DFT results

Crystal & Symmetry & Case & Functional & Remark & Result \\
\hline
tetragonal In2AgNaTe4 & I-42m & tin-on-indium substitution, site fraction 1/10 & HSE & - & theoretical largest Eg near the Fermi energy 0.494 eV; largest single-site spin moment (m_max) 0.090 Bohr magnetons \\
triclinic GaIn5As2Sb4 & P1 & - & PBE0 & doubtful & theoretical largest Eg near the Fermi energy 0.668 eV; theoretical E_LUMO − E_HOMO 0.668 eV \\
MgHg2ZnS4 & R3m & - & HISS & - & theoretical largest Eg near the Fermi energy 1.986 eV; theoretical E_LUMO − E_HOMO 1.986 eV \\
GeSi13 & Cm & - & GFN1-xTB (tight binding) & - & theoretical largest Eg near the Fermi energy 0.531 eV; theoretical E_LUMO − E_HOMO 0.531 eV \\